Within HSE06-D3(BJ)//r2SCAN+rVV10, the reaction Mo(NtBu)2(NMe2)* + H2 → MoH(NtBu)(NHtBu)(NMe2)* on Cu2O(100) with 5.6 bridging OH per nm² (a model of copper's native oxide), carrying the product of O-H* + Mo(NtBu)2(NMe2)2 → O-Mo(NtBu)2(NMe2)* + HNMe2 (1.43 nm² cell) (remark: not checked against measurements; a higher saddle may lie on the way) is found to have an activation barrier (from the adsorbed state) of 1.01 eV and a transition-state energy (relative to the separated reactants) of 0.89 eV.

Within HSE06-D3(BJ)//r2SCAN+rVV10, the reaction O-H* + HfCp(NMe2)3 → O-Hf(C5H5)(NMe2)2* + HNMe2 (HfCp(NMe2)3 = (cyclopentadienyl)tris(dimethylamido)hafnium) on Si(100)-(2×1), with one OH and one H on each dimer, and every OH on the same side of the row (1.18 nm² cell) (remark: r2SCAN+rVV10 missed its lab check on barriers) is found to have an activation barrier (from the adsorbed state) of 0.06 eV and a transition-state energy (relative to the separated reactants) of -0.99 eV.

Within rev-vdW-DF2//r2SCAN+rVV10, the reaction C2F3O* + H2O → C2HF3O + OH* at a full inhibitor layer of CF3COOH (bound by CF3COOH → C2OF3* + O* + ½ H2; 3.4 per nm²) on clean tungsten (110) surface (1.48 nm² cell) (remark: r2SCAN+rVV10 missed its lab check on layers' densities and losses) is found to have an activation barrier (from the adsorbed state) of 0.82 eV, a transition-state energy (relative to the separated reactants) of 0.04 eV, a reaction energy (from the separated reactants to the adsorbed products) of -0.54 eV, a reaction energy (from the separated reactants to the separated products) of 0.65 eV, a reaction energy (from the separated reactants to the separated products, with the surface annealed) of 0.54 eV and a desorption energy of the gaseous product of 1.19 eV.

The reaction C4H7O2* + H2 → nPrCOOH + H* at a full inhibitor layer of butanoic acid (bound by nPrCOOH + OH* → C4H7O2* + H2O; 0.7 per nm²) on model SiOCH: methylated a-SiO2, 2.8 Si-CH3 nm⁻², 1.4 OH nm⁻² (1.45 nm² cell) was studied in HSE06-D3(BJ)//r2SCAN+rVV10 (remark: r2SCAN+rVV10 missed its lab check on layers' densities and losses; one patch of a glass that a learned potential made; the slab may have a lower form), where its activation barrier (from the adsorbed state) equals 1.47 eV, its transition-state energy (relative to the separated reactants) equals 1.34 eV, its reaction energy (from the separated reactants to the adsorbed products) equals 0.47 eV, its reaction energy (from the separated reactants to the separated products) equals 1.11 eV and its desorption energy of the gaseous product equals 0.65 eV.

The reaction Ru(EtCp)(NC4H4) → C11H12NRu* + H* (by C-H scission, on the surface's metal atoms; Ru(EtCp)(NC4H4) = (ethylcyclopentadienyl)(pyrrolyl)ruthenium) on bare TiN(100) (1.16 nm² cell) was studied in r2SCAN+rVV10 (remark: this method missed its lab check on barriers; a lower, reacted state exists; a structure isn't fully relaxed), where its activation barrier (from the adsorbed state) equals 1.12 eV.

The reaction Ru(EtCp)* + H2 → RuH(EtCp)* + H* (with that H on an atom that held the fragment) on amorphous Si3N4 with 4.3 NH2 and 4.3 NH per nm², carrying the product of N-H* + Ru(EtCp)(NC4H4) → N-Ru(EtCp)* + pyrrole (1.16 nm² cell) was studied in optB88-vdW//r2SCAN+rVV10 (remark: not checked against measurements; a higher saddle may lie on the way; a lower path may exist; its edge-sharing tetrahedra may be unusually reactive; one patch of a glass that a learned potential made; the precursor's own reaction is doubtful; the slab has a lower form), where its activation barrier (from the adsorbed state) equals 1.07 eV and its transition-state energy (relative to the separated reactants) equals 0.94 eV.

The reaction C8H17S* → C8H17* + S* at a full inhibitor layer of 1-octanethiol (bound by OctSH → C8H17S* + ½ H2; 5.9 per nm²) on clean molybdenum (110) surface (1.54 nm² cell) was studied in r2SCAN+rVV10 (remark: this method missed its lab check on layers' densities and losses), where its activation barrier equals 0.73 eV.

Within rev-vdW-DF2//r2SCAN+rVV10, the reaction Ru(C5H5)(C5H4)* + H2 → RuH(C5H4)* + CpH on wurtzite CoO(0001) with 5.7 bridging OH per nm² (a model of cobalt's native oxide), carrying the product of RuCp2 → C10H9Ru* + H* (by C-H scission, and then H2O leaves to the gas, taking the surface's OH with it) (1.40 nm² cell) (remark: not checked against measurements; the precursor's own reaction is doubtful; this method nearly closes the oxide's gap) is found to have an activation barrier (from the adsorbed state) of 1.91 eV, a transition-state energy (relative to the separated reactants) of 1.84 eV, a reaction energy (from the separated reactants to the adsorbed products) of 1.77 eV, a reaction energy (from the separated reactants to the separated products) of 2.49 eV and a desorption energy of the gaseous product of 0.72 eV.

The reaction F* + Hf(NMe2)4 → NMe2* + HfF(NMe2)3 (Hf(NMe2)4 = tetrakis(dimethylamido)hafnium) on amorphous HfO2 surface with 6.7 F atoms per nm² (1.19 nm² cell) was studied in ωB97M-V//r2SCAN+rVV10 (remark: r2SCAN+rVV10 missed its lab check on barriers; crowded by its periodic images; one patch of a glass that a learned potential made; the slab has a lower form), where its activation barrier (from the adsorbed state) equals 0.53 eV and its transition-state energy (relative to the separated reactants) equals -2.51 eV.

The reaction O-H* + Zr(NMe2)4 → O-Zr(NMe2)3* + HNMe2 (Zr(NMe2)4 = tetrakis(dimethylamido)zirconium) on disordered RuO2 layer on Ru(0001), with 3.8 OH per nm² (a model of ruthenium's native oxide) (1.57 nm² cell) was studied in RPBE//r2SCAN+rVV10 (remark: r2SCAN+rVV10 missed its lab check on barriers; includes a change of the surface's moments; includes a rearrangement of the surface; its electronic state is in doubt; one patch of a glass that a learned potential made), where its activation barrier (from the adsorbed state) equals 0.40 eV.

The reaction MoCl5 → MoCl4* + Cl* at a full inhibitor layer of aniline (bound by aniline → C6H6N* + ½ H2; 3.3 per nm²) on clean ruthenium (10-10) surface (0.92 nm² cell) was studied in optB88-vdW//r2SCAN+rVV10 (remark: not checked against measurements; its electronic state is in doubt; r2SCAN+rVV10's magnetism here may be an artefact; the adsorbed precursor is ionized, so this holds only at about one per cell; the inhibitors move aside, over an unknown barrier), where its activation barrier (from the adsorbed state) equals 1.00 eV.

Within optB88-vdW//r2SCAN+rVV10, the reaction HfCp(NMe2)3 → Hf(C5H5)(NMe2)2* + NMe2* (HfCp(NMe2)3 = (cyclopentadienyl)tris(dimethylamido)hafnium) on bare TiC(100) (1.21 nm² cell) (remark: r2SCAN+rVV10 missed its lab check on barriers; a higher saddle may lie on the way; crowded by its periodic images; the saddle covers only part of the step; the saddle may be that of another motion) is found to have an activation barrier (from the adsorbed state) of 0.47 eV and a transition-state energy (relative to the separated reactants) of -1.14 eV.

The reaction Ru(dmbd)(CO)3 → Ru(dmbd)(CO)2* + CO (Ru(dmbd)(CO)3 = tricarbonyl(2,3-dimethylbutadiene)ruthenium) on adsorbate-free amorphous Al2O3 (1.11 nm² cell) was studied in r2SCAN+rVV10 (remark: this method missed its lab check on barriers; one patch of a glass that a learned potential made), where its activation barrier (from the adsorbed state) equals 1.18 eV and its transition-state energy (relative to the separated reactants) equals -0.06 eV.

Within rev-vdW-DF2//r2SCAN+rVV10, the reaction Mo(cht)(CO)3 → C10H7MoO3* + H* (by C-H scission, on the surface's metal atoms; Mo(cht)(CO)3 = tricarbonyl(cycloheptatriene)molybdenum) on bare cubic TaN(100), distorted (1.54 nm² cell) (remark: r2SCAN+rVV10 missed its lab check on barriers; a structure isn't fully relaxed; its electronic state is in doubt; the adsorbed molecule has a nearly broken bond; the ideal slab's distortion is peculiar to this cell) is found to have an activation barrier (from the adsorbed state) of 0.96 eV.

The reaction Ge-H* + Ru(dmbd)(CO)3 → Ge-Ru(CO)3(dmbd·H)* (Ru(dmbd)(CO)3 = tricarbonyl(2,3-dimethylbutadiene)ruthenium) on H/Si0.5Ge0.5(100)-(2×1) (two H per dimer, one on each atom) (1.22 nm² cell) was studied in optB88-vdW//r2SCAN+rVV10 (remark: r2SCAN+rVV10 missed its lab check on barriers; one random arrangement of the alloy; the saddle may be that of another motion), where its activation barrier (from the adsorbed state) equals 1.29 eV and its transition-state energy (relative to the separated reactants) equals 0.56 eV.

The reaction C4H9S* + H2O → BuSH + OH* at a full inhibitor layer of butanethiol (bound by BuSH → C4H9S* + ½ H2; 5.4 per nm²) on clean platinum (111) surface (1.67 nm² cell) was studied in r2SCAN+rVV10 (remark: this method missed its lab check on layers' densities and losses; the reference surface relaxed to a lower form), where its activation barrier (from the adsorbed state) equals 1.92 eV, its transition-state energy (relative to the separated reactants) equals 1.63 eV, its reaction energy (from the separated reactants to the adsorbed products) equals 1.55 eV, its reaction energy (from the separated reactants to the separated products) equals 2.02 eV and its desorption energy of the gaseous product equals 0.47 eV.